DFT results

compound; case; theory; remark; result
In(NH2)2⁻ + NH2 channel of dissociative attachment to In(NH2)3 in the gas phase; -; r²SCAN-D4//ωB97X-D3(BJ); not checked against measurements; thermochemical threshold energy at 0 K 1.05 eV
reaction Ru(cod)(CO)3(g) + 8 (CH3)2NNH2(g) → Ru(s) + 8 CH3NCH2(g) + 8 HCN(g) + 3 CO(g) + 14 H2(g); cod: 1,5-cyclooctadiene; rev-vdW-DF2; this method missed its lab check, putting depositions too far uphill; "electronic reaction energy 17.78 eV; reaction free energy with each gas at 1 bar (200 °C) -3.24 eV; reaction free energy with each gas at 1 bar (300 °C) -6.74 eV; reaction free energy with each gas at 1 bar (400 °C) -10.28 eV"